We ran rev-vdW-DF2 on SrPtGa₂ [R-3m] and found that its density of electronic states g(E) within roughly 0.2 eV on either side of the Fermi level is 0.772 states/eV per atom and its average v_F is 4.396 10⁵ m/s.
When Fr₂AsCl₅ [I4mm] (+0.75% biaxial strain parallel to (001)) is calculated with r2SCAN+SOC, the E(ε) − E(0) is 0.173 meV atom⁻¹ and the mean in-plane normal stress in the tension-positive convention is 0.100 GPa.
When Zr₂N₂O [I4/mmm] is calculated with MS1, the calculated direct gap E_g,dir is 2.323 eV.
We ran HSE06 hybrid DFT on MgSn₂S₂Se [I4/mmm] and found that its volume is 24 Å³ per atom.